tetragonal LaYRhAl4Si2 in I4mm
functional: derived from the RPA on formation and cohesion (on r2SCAN's orbitals)
RPA heat of formation per unit mass: 1.303 kJ/g

FeSe in I-4m2
functional: r2SCAN+rVV10
density ρ: 5.08 g/cc
crystal binding energy relative to isolated atoms: 4.07 eV atom⁻¹
experiment: FeSe (P4/nmm): density 6.7 g/cm³ (300 K), cohesive energy 707 kJ/mol (heats of formation)

trigonal La2YCuO5 in P-3m1
functional: r2SCAN meta-GGA
V/N: 17.3 Å3/atom

orthorhombic BaZn3O4 in Pnma
functional: r2SCAN meta-GGA
total magnetic moment per atom: 0.00 μ_B/atom

monoclinic Cd3IrO6 in P2/c
functional: r2SCAN meta-GGA
formation energy per atom: -1.02 eV atom⁻¹

Pd8Sb in I4/mmm, (301) surface
functional: r2SCAN meta-GGA
specific surface energy: 1.35 J/m^2

CoPd2ZrO6 in P1
functional: r2SCAN+U
V/N: 11.2 Å3/atom

LaSc2N3 in P-3m1
functional: r2SCAN meta-GGA
formation energy per atom: -1.78 eV atom⁻¹

trigonal MnFe6In3GaTiO18 in P3
functional: r2SCAN+U
stabilisation energy of the lowest-energy order found (collinear or non-collinear) with respect to the candidate's own magnetic order: 0.0 meV per magnetic atom
stabilisation energy of non-collinear magnetic order at fixed crystal structure: 0.0 meV per magnetic atom
noncollinear (NCL) energy gain ΔE vs. the lowest collinear (CL) state: 0.0 meV per magnetic atom
noncoplanar stabilization energy relative to the most stable coplanar or collinear spin configuration: 0.0 meV per magnetic atom
ΔE = E(FM) − E(lowest order, noncollinear included): 166 meV per magnetic atom
μ₀M (noncollinearity allowed): 0.18 T

CuIn5S8 in F-43m
functional: r2SCAN+rVV10
total magnetic moment per atom: 0.00 μ_B/atom

monoclinic Ti2VO6 in P21/c
functional: r2SCAN+U
calculated smallest valence-to-conduction band separation at the same k-point: 1.14 eV

cubic ZnSc2S4 in Fd-3m
functional: HSE06 hybrid DFT
K_HSE06: 81 GPa
elastic shear modulus μ at the HSE06 level: 36 GPa
HSE06 Young's modulus: 95 GPa